slab model of the monoclinic HfO2 (001) surface (P21/c, free-standing, 6 cation layers), F substituted for O at 2 F per O, 2 O replaced per 26 Å² on each face; one-shot HSE06 on r2SCAN+rVV10 orbitals and geometries (remark: not checked against measurements; the k-mesh can miss a band edge); ionisation potential averaged over the two faces 10.33 eV; electron affinity averaged over both surfaces 4.42 eV; calculated band gap (counting any surface states) 5.90 eV
slab model of the monoclinic Hf0.5Zr0.5O2 (011) surface (P21/c, free-standing, 8 cation layers), Hf/Zr alternating plane by plane, after adsorption of 1 H2O per side per 38 Å² cell; r2SCAN+rVV10 (remark: the same calculation in HSE06 missed its lab check; sensitive to the arrangement of H; the k-mesh can miss a band edge); ionization energy (IE) from the bulk VBM to the mean vacuum level of the two faces 6.17 eV